With r²SCAN, we obtain for Cr₅S₄ in I4/m a Vzz(S) of -1.27 ×10²¹ V/m², a quadrupole asymmetry parameter for sulfur of 0.77, a magnitude of the S quadrupole coupling constant of 2.14 MHz and a highest S NQR frequency of 1.17 MHz.

With r²SCAN, we obtain for MnNi₂Rh in P4/mmm a Vzz(Mn) of 0.23 ×10²¹ V/m², a quadrupole asymmetry parameter for manganese of 0.00, a magnitude of the Mn quadrupole coupling constant of 1.82 MHz, a highest Mn NQR frequency of 0.547 MHz, a Vzz(Ni) of 1.01 ×10²¹ V/m² and a quadrupole asymmetry parameter for nickel of 0.16.